AgV2O6 (space group P-1) by r²SCAN (remark: without scattering by spins) => lattice thermal conductivity along a at 300 K by the Boltzmann equation in r2SCAN 7.23 W/(m K), lattice thermal conductivity along b at 300 K by the Boltzmann equation in r2SCAN 5.51 W/(m K), lattice thermal conductivity along c at 300 K by the Boltzmann equation in r2SCAN 5.09 W/(m K), mean lattice thermal conductivity with one isotope of each element at 300 K by the Boltzmann equation in r2SCAN 5.58 W/(m K), lattice thermal conductivity in its best direction at 300 K by the Boltzmann equation in r2SCAN 7.36 W/(m K)
tetragonal MoAl$_{2}$O$_{6}$ (space group P4$_{2}$/mnm, no. 136) by r²SCAN => lattice thermal conductivity along a at 300 K by the Boltzmann equation in r2SCAN 12.04 W/(m K), lattice thermal conductivity along b at 300 K by the Boltzmann equation in r2SCAN 12.04 W/(m K), lattice thermal conductivity along c at 300 K by the Boltzmann equation in r2SCAN 9.76 W/(m K), free path beyond which half of the heat is carried at 300 K by the Boltzmann equation in r2SCAN 30.6 nm, mean lattice thermal conductivity with one isotope of each element at 300 K by the Boltzmann equation in r2SCAN 11.46 W/(m K), share of the heat-carrying phonons' scattering that is by four-phonon collisions at 300 K by the Boltzmann equation in r2SCAN 4.7 %